{"formula": "non-crystalline Ta3N5", "case": "reaction Ta-N + CH3OH → Ta-OCH3 + H-N of one molecule with one Ta-N bond, a single bond of length 2.11 Å selected for low TS energy, target Ta bound to 6 N, departing N bound to 4 Ta at 95°, 119° and 148° from the bond", "xc": "r²SCAN+rVV10", "remark": "not checked against measurements; a learned potential made the glass; other bonds change too; the search is unsure in glasses with a metal", "energy of the molecular precursor state relative to the gas-phase molecule plus the empty glass [eV]": 0.54}
{"formula": "amorphous SiOCN with 11% H (modelled as Si40O40N18C10H14)", "case": "reaction Si-O + H2S → Si-SH + H-O of one molecule with one Si-O bond, at one 1.63 Å bond picked for a low transition state, with the attacked Si bonded to 4 O, and the leaving O to 2 Si at an angle of 144° to the bond", "xc": "r²SCAN+rVV10", "remark": "not checked against measurements; the glass is a bond-switching model", "energy of the molecular precursor state relative to the gas-phase molecule plus the empty glass [eV]": -0.64}
{"formula": "Si-rich a-SiN:H with 13 at.% H (Si52N56H16 model)", "case": "reaction Si-Si + HCl → Si-Cl + H-Si of one molecule with one Si-Si bond, at one 2.43 Å bond picked for a low transition state, with the attacked Si bonded to 1 H, 2 N and 1 Si, and the leaving Si to 3 N and 1 Si at angles of 91°, 98° and 145° to the bond", "xc": "r²SCAN on r²SCAN+rVV10 geometries", "remark": "not checked against measurements; the glass is a bond-switching model", "energy of the molecular precursor state relative to the gas-phase molecule plus the empty glass [eV]": -0.12}
{"formula": "amorphous silicon oxycarbide with 9% C and no H (modelled as Si42C10O64)", "case": "reaction Si-C + HCl → Si-Cl + H-C of one molecule with one Si-C bond, at one 1.89 Å bond picked as typical, with the attacked Si bonded to 2 O and 2 C, and the leaving C to 4 Si at angles of 82°, 112° and 120° to the bond", "xc": "rev-vdW-DF2 on r²SCAN+rVV10 geometries", "remark": "not checked against measurements; the glass is a bond-switching model", "energy of the molecular precursor state relative to the gas-phase molecule plus the empty glass [eV]": -0.41}
{"formula": "non-crystalline GeSe", "case": "reaction Ge-Ge + NH3 → Ge-NH2 + H-Ge of one molecule with one Ge-Ge bond, at one representative 2.64 Å bond, attacked Ge coordinated to 2 Se and 1 Ge, leaving Ge coordinated to 2 Se and 2 Ge at 109°, 111° and 131° to that bond", "xc": "PBE0-D3(BJ) on r²SCAN+rVV10 geometries", "remark": "not checked against measurements; a learned potential made the glass; includes a lasting rearrangement of the glass", "energy of the molecular precursor state relative to the gas-phase molecule plus the empty glass [eV]": 0.47}
{"formula": "non-crystalline InGaZnO4", "case": "reaction In-O + NH3 → In-NH2 + H-O of one molecule with one In-O bond, indium–oxygen bond of 2.13 Å taken as representative, attacked indium with 5 O neighbours, leaving oxygen bonded to 1 Ga, 2 Zn and 1 In at 110°, 114° and 116° to the bond", "xc": "r²SCAN on r²SCAN+rVV10 geometries", "remark": "not checked against measurements; a learned potential made the glass; other bonds change too; the search is unsure in glasses with a metal", "energy of the molecular precursor state relative to the gas-phase molecule plus the empty glass [eV]": 0.27}
{"formula": "SiOₓ glass (x = 1.75, simulated as Si40O70)", "case": "reaction Si-O + HBr → Si-Br + H-O of one molecule with one Si-O bond, attack at the Si of one SiO4 unit, 1.63 Å bond taken as typical, leaving O shared by 2 Si with a bridging angle of 137°", "xc": "r²SCAN on r²SCAN+rVV10 geometries", "remark": "not checked against measurements; the glass is a bond-switching model", "energy of the molecular precursor state relative to the gas-phase molecule plus the empty glass [eV]": 0.18}
{"formula": "non-crystalline SrTiO3", "case": "reaction Ti-O + H2 → Ti-H + H-O of one molecule with one Ti-O bond, at one 1.79 Å bond between the attacked Ti (bonded to 5 O) and the leaving O (bonded to 1 Ti and 3 Sr, at 108°, 119° and 131° to the bond), selected for its low transition state", "xc": "r²SCAN on r²SCAN+rVV10 geometries", "remark": "not checked against measurements; a learned potential made the glass; other bonds change too; the search is unsure in glasses with a metal", "energy of the molecular precursor state relative to the gas-phase molecule plus the empty glass [eV]": 0.46}